The V_Si–S complex in MoSi₂ (I4/mmm) (S next to 5 Mo and 9 Si) was studied in RPBE on rescaled r²SCAN geometries (remark: not checked against measurements), where its binding energy of interstitial S to the vacancy (positive if they attract, without zero-point energy) equals 6.67 eV and its binding energy of interstitial S to the vacancy (positive if they attract, with zero-point energy from r2SCAN) equals 6.69 eV. Within r²SCAN+rVV10 on rescaled r²SCAN geometries, the V_Ir–S complex in IrSi (Pnma) (S next to 4 Si and 1 Ir) (remark: not checked against measurements) is found to have a binding energy of interstitial S to the vacancy (positive if they attract, without zero-point energy) of 2.38 eV and a binding energy of interstitial S to the vacancy (positive if they attract, with zero-point energy from r2SCAN) of 2.41 eV.